Calculated properties

Compound  Space group  Case  Method  ΔHf [eV/atom]  observed
SrS  Pm-3m  -  r2SCAN+rVV10  -2.21  SrS (Fm-3m): formation enthalpy = -472.4 kJ/mol (298 K)
Zr3Si7C7N3  P3m1  -  PBE  -0.60  -
HgAl2Te4  P21/m  -  r2SCAN+rVV10  -0.41  -
Mg2NCl  R3m  -  r2SCAN  -1.32  -
Gd6PdAl3  Immm  -  r2SCAN  -0.41  -
Ni9Al2O12  C2/m  -  r2SCAN+U  -1.66  -
Ta3V2Ru5  P2/m  -  PBE  -0.28  -
Ni3AuSi6  R-3m  -  r2SCAN  -0.34  -
Ruddlesden-Popper Sr2TiO4  I4/mmm  -  r2SCAN+rVV10  -3.42  formation enthalpy = -2287.4 kJ/mol (298 K)
TaTcO4Cl4  Amm2  -  vdW-DF3-opt2  -1.60  -
Li2Si2O5  P1  -  r2SCAN  -2.78  Li2Si2O5 (phase not stated): formation enthalpy = -2560.9 kJ/mol (single crystal, 298.15 K, solution calorimetry)
LaBi3Fe4O12  R3c  -  r2SCAN+U  -1.85  -
Gd2RhPd3Sn2  Pn-3m  -  PBE  -0.78  -
ZrNi4Si2  P42/mnm  no spin  r2SCAN  -0.67  -
Mg2CoO3  Immm  -  r2SCAN+U  -2.44  -
CsCdSb  P4/nmm  -  r2SCAN  -0.53  -
Bi8B27O36F9  P1  treated as non-magnetic  r2SCAN+rVV10  -2.34  -
TaNi5IrSi  P4/mmm  -  r2SCAN  -0.42  -
NiCuAl  P-3m1  -  r2SCAN  -0.38  -
CsAgCuF5  C2/c  -  r2SCAN  -1.98  -
BaCaSn  P63/mmc  -  optB86b-vdW  -0.67  -
La2O2NF  P-1  -  r2SCAN  -3.19  -
Rb7Ni2F11  I4/mmm  -  r2SCAN  -2.75  -
FeRhSi  Pnma  -  r2SCAN  -0.49  -
CaMg4CdN4  P-3m1  -  r2SCAN+rVV10  -0.73  -
CsAuF6  F-43m  -  r2SCAN  -1.69  -
Pt2CuGa  Fm-3m  -  r2SCAN  -0.46  -
CuPtO3  Cmmm  -  PBE  -0.45  -
TlCuTe  Pnma  -  r2SCAN+rVV10  -0.17  -
Li2GeWO6  R3  -  r2SCAN  -2.17  -
Mn4PbSb3  Cmcm  -  r2SCAN  -0.15  -
LuAg2In  Fm-3m  -  r2SCAN  -0.35  -